First-principles data

- V [Im-3m], +1.5% uniaxial strain along [111], other dimensions held: AM05 resistivity times mean free path, ρλ (in the basal plane) 3.432 10⁻¹⁶ Ω m², resistivity times mean free path, ρλ (along c) 3.344 10⁻¹⁶ Ω m², energy relative to the unstrained cell 2.037 meV/atom, uniaxial stress, positive in tension 3.558 GPa
- tetragonal HfRuPdGa [#119]: r2SCAN resistivity times mean free path, ρλ (in the basal plane) 107.8 10⁻¹⁶ Ω m², resistivity times mean free path, ρλ (along c) 5.978 10⁻¹⁶ Ω m²
- tetragonal Si<sub>2</sub>CGe [#115], at 7.5 GPa: r2SCAN resistivity times mean free path, ρλ (in the basal plane) 34.64 10⁻¹⁶ Ω m², resistivity times mean free path, ρλ (along c) 59.92 10⁻¹⁶ Ω m²
- tetragonal CaPtZn<sub>2</sub> [#123]: PBEsol resistivity times mean free path, ρλ (in the basal plane) 10.46 10⁻¹⁶ Ω m², resistivity times mean free path, ρλ (along c) 9.485 10⁻¹⁶ Ω m², Poisson's ratio (Hill average) 0.347, longitudinal speed of sound in a polycrystal 3.722 km/s, transverse speed of sound in a polycrystal 1.803 km/s, elastic Debye temperature 232.6 K
- hexagonal AuRh<sub>3</sub> [#187], on the lattice of IrRh3: PBEsol resistivity times mean free path, ρλ (in the basal plane) 4.811 10⁻¹⁶ Ω m², resistivity times mean free path, ρλ (along c) 5.006 10⁻¹⁶ Ω m²
- Sr2PdGa3 [P-6m2]: PBEsol resistivity times mean free path, ρλ (in the basal plane) 12.61 10⁻¹⁶ Ω m², resistivity times mean free path, ρλ (along c) 16.28 10⁻¹⁶ Ω m², Poisson's ratio (Hill average) 0.280, longitudinal speed of sound in a polycrystal 3.869 km/s, transverse speed of sound in a polycrystal 2.139 km/s, elastic Debye temperature 244.8 K
- face-centered cubic Ir, -2.25% uniaxial strain along [111]: r²SCAN+D3(BJ) resistivity times mean free path, ρλ (in the basal plane) 3.630 10⁻¹⁶ Ω m², resistivity times mean free path, ρλ (along c) 3.829 10⁻¹⁶ Ω m², energy relative to the unstrained cell 15.51 meV/atom, uniaxial stress, positive in tension -16.10 GPa
- hexagonal SrIn<sub>2</sub>Ag<sub>3</sub> [#191]: PBEsol resistivity times mean free path, ρλ (in the basal plane) 16.89 10⁻¹⁶ Ω m², resistivity times mean free path, ρλ (along c) 12.18 10⁻¹⁶ Ω m², Poisson's ratio (Hill average) 0.317, longitudinal speed of sound in a polycrystal 3.580 km/s, transverse speed of sound in a polycrystal 1.853 km/s, elastic Debye temperature 218.0 K
- tetragonal RuCu<sub>2</sub> [#139]: r2SCAN resistivity times mean free path, ρλ (in the basal plane) 4.909 10⁻¹⁶ Ω m², resistivity times mean free path, ρλ (along c) 17.24 10⁻¹⁶ Ω m²
- trigonal Pt<sub>2</sub>LiB [#164]: PBEsol resistivity times mean free path, ρλ (in the basal plane) 13.75 10⁻¹⁶ Ω m², resistivity times mean free path, ρλ (along c) 27.45 10⁻¹⁶ Ω m²
- tetragonal Ba<sub>2</sub>CuAgC [#123]: PBEsol resistivity times mean free path, ρλ (in the basal plane) 30.78 10⁻¹⁶ Ω m², resistivity times mean free path, ρλ (along c) 17.49 10⁻¹⁶ Ω m², Poisson's ratio (Hill average) 0.290, longitudinal speed of sound in a polycrystal 3.671 km/s, transverse speed of sound in a polycrystal 1.997 km/s, elastic Debye temperature 227.4 K
- TiNiGa [I4mm]: r2SCAN resistivity times mean free path, ρλ (in the basal plane) 14.17 10⁻¹⁶ Ω m², resistivity times mean free path, ρλ (along c) 8.939 10⁻¹⁶ Ω m²
- HfTiZnCu [P4mm]: r2SCAN resistivity times mean free path, ρλ (in the basal plane) 14.94 10⁻¹⁶ Ω m², resistivity times mean free path, ρλ (along c) 41.89 10⁻¹⁶ Ω m²
- trigonal BaCaZn<sub>2</sub>Ga<sub>2</sub> [#164]: PBEsol resistivity times mean free path, ρλ (in the basal plane) 20.62 10⁻¹⁶ Ω m², resistivity times mean free path, ρλ (along c) 23.50 10⁻¹⁶ Ω m², Poisson's ratio (Hill average) 0.219, longitudinal speed of sound in a polycrystal 4.114 km/s, transverse speed of sound in a polycrystal 2.469 km/s, elastic Debye temperature 284.2 K
- trigonal Ru<sub>2</sub>Ni [#164], +2.4% biaxial strain in the (0001) plane: r2SCAN resistivity times mean free path, ρλ (in the basal plane) 3.992 10⁻¹⁶ Ω m², resistivity times mean free path, ρλ (along c) 6.299 10⁻¹⁶ Ω m², energy relative to the unstrained cell 27.18 meV/atom, mean in-plane stress, positive in tension 13.60 GPa
- TaZn2 [I4/mmm]: r2SCAN resistivity times mean free path, ρλ (in the basal plane) 10.46 10⁻¹⁶ Ω m², resistivity times mean free path, ρλ (along c) 29.99 10⁻¹⁶ Ω m²